an unsupported 8-cation-layer ZrO2 (011) slab cleaved from the monoclinic P21/c phase (with 1 × (3 O → 2 N) substitution on each surface per 38 Å² cell) was studied in r2SCAN+rVV10 (remark: not checked against measurements; the k-mesh can miss a band edge), where its two-surface average ionization energy (IE) equals 5.19 eV, its average electron affinity (EA) of the top and bottom surfaces equals 1.81 eV and its calculated E_g (counting any surface states) equals 3.4 eV.
Within scalar-relativistic CCSD(T), an isolated pair of neutral Be and B atoms (lowest electronic state found, head-on collision, by centre-of-mass energy) (remark: not checked against measurements) is found to have an internuclear separation at closest approach for E = 1 eV of 1.395 Å, an internuclear separation at closest approach for E = 3 eV of 1.257 Å, an internuclear separation at closest approach for E = 10 eV of 1.026 Å, an internuclear separation at closest approach for E = 30 eV of 0.724 Å, an internuclear separation at closest approach for E = 100 eV of 0.4484 Å and an internuclear separation at closest approach for E = 300 eV of 0.2822 Å.
GaEt3 adsorbed on TiN(111), with a full layer of NH in the places of the next N (coverage 1.08 per nm², intact) was studied in rev-vdW-DF2 (remark: not checked against measurements; an idealized termination), where its electronic adsorption energy ΔE_ads, exothermic negative equals -0.73 eV.
Within HSE06 on r2SCAN geometries, an O atom (bonded to 3 In and 1 Ga at 1.82 to 2.39 Å) in amorphous In-Ga oxide (In:Ga = 2:1) (defect-free, quenched sample 2) (remark: such values missed their lab check; a learned potential made the glass) is found to have a C_Q(¹⁷O) of -2.32 MHz.
Within LAK on r2SCAN geometries, an In atom (bonded to 6 O; 3.96 Å from the defect) at an O vacancy (charge 0; the missing O was bonded to 2 In and 2 Zn; nearest metals Zn at 1.6 Å, In at 2.0 Å, Zn at 2.1 Å, In at 2.3 Å and Zn at 3.4 Å) in indium zinc oxide (amorphous, 1 In per 1 Zn) (remark: such values missed their lab check, which had only other elements; a learned potential made the glass; it may ionize in a larger cell) is found to have a nuclear quadrupole interaction constant C_Q(¹¹⁵In) of -152 MHz.
Within r2SCAN ΔSCF on r2SCAN+rVV10 geometries, a surface Cu atom (bonded to 9 Cu, and to C of the adsorbate; 0.1 Å above the adsorbate-free surface's top heavy atom; one of 3 alike) beside reacted tricarbonyl(1,3-cyclohexadiene)ruthenium (split into C8H8O2Ru (on Cu) and CO (on Cu)) on uncovered (111) face of copper (adsorbed at a surface density of 1.14 × 10¹⁴ per cm²) (remark: its lab check passed, but had no case like this; other products may be lower) is found to have a Cu 2p3/2 core-level binding energy (CLBE, Fermi-level reference, aligned to one measured peak) of 933.01 eV, a ΔBE(Cu 2p3/2) vs. the substrate peak of 0.21 eV, a Cu 2p3/2 BE shift from the substrate line (initial-state part only) of 0.28 eV and a ΔBE_final(Cu 2p3/2) vs. substrate peak of -0.07 eV.
The reaction CBr4(g) → CBr3* + Br* (dissociative adsorption; CBr3 goes to the As atom and Br to the Al atom) at two bonded surface atoms (bare Al and bare As) on bare AlAs(110) (1.36 nm² surface cell) was studied in r2SCAN+rVV10, where its change in zero-point energy on adsorption, before reaction equals 0.00 eV and its change in the product's energy relative to the separated reactants on including ZPE equals 0.01 eV.
gaseous CHCl=CHCl (name: (Z)-1,2-dichloroethylene) was studied in r2SCAN-D4//ωB97X-D3(BJ) (remark: the ion is twisted about the double bond), where its ionization energy (adiabatic) equals 9.21 eV.